DFT results

Ga₂Al₃P₄As (space group Imm2); DFT-PBEsol (remark: doubtful); electron effective mass: 0.37 m₀
Cs₂LiSb (space group Cmcm); DFT-PBEsol; electron effective mass: 0.19 m₀
InAl₃As₃Sb (space group Cm); DFT (LDA); electron effective mass: 0.07 m₀
Al₃Ga₅N₄P₄ (space group P1); DFT (r2SCAN) (remark: doubtful); electron effective mass: 0.22 m₀
W₂SeTe₃ (space group P2/m), two-dimensional (2D) nanosheet, 4-layer-thick film; rev-vdW-DF2; electron effective mass: 0.50 m₀
Be₃HgTeS₃ (space group R3m); hybrid DFT (HSE06); electron effective mass: 0.24 m₀
BaCa₃Pd₂O₆ (space group C2); DFT (r2SCAN) (remark: doubtful); electron effective mass: 0.76 m₀
CaAg₂SnS₄ (space group I4̄2m); r2SCAN+D3(BJ)-ATM; electron effective mass: 0.26 m₀
wolframite-type gallium orthoniobate; DFT (r2SCAN); electron effective mass: 1.08 m₀
Ba2CuAg3O4 (space group C2/m); PBEsol+D3(BJ); electron effective mass: 1.11 m₀
Lu₈O₈H₃F₅ (space group R3m); DFT-PBEsol; electron effective mass: 1.70 m₀
LaTaN2O (space group Pmc21); DFT (r2SCAN); electron effective mass: 0.56 m₀
HfGe₆C₇ (space group Imm2); DFT-PBEsol; electron effective mass: 0.38 m₀
NaAlSe₂ (space group I4̄2d); DFT (r2SCAN); electron effective mass: 0.24 m₀
VGeO₄ (space group I4₁md); DFT (r2SCAN) (remark: doubtful); electron effective mass: 2.55 m₀
AsSe₂ (space group C2/m), two-dimensional (2D) nanosheet, 3-layer-thick film; optB88-vdW; electron effective mass: 0.24 m₀
Ca₂PbI₆ (space group P3̄1m); vdW-DF3-opt1; electron effective mass: 0.92 m₀
MgHgO₂ (space group C2/c); DFT-PBEsol; electron effective mass: 0.48 m₀
CuBi₃O₆ (space group P2/m); DFT (r2SCAN) (remark: doubtful: two programs disagree under PBEsol); electron effective mass: 4.54 m₀
In₅GaP₆ (space group C2); r2SCAN+D3(BJ); electron effective mass: 0.09 m₀
SrCa₅O₆ (space group C2/m); DFT (r2SCAN) (remark: doubtful); electron effective mass: 0.56 m₀
Mg2TeS (space group Cm); LAK; electron effective mass: 0.31 m₀
CeTi₂O₆ (space group P3̄1m); HSE12; electron effective mass: 3.00 m₀
MgV2O5 (space group Cmcm); DFT (r2SCAN); electron effective mass: 2.73 m₀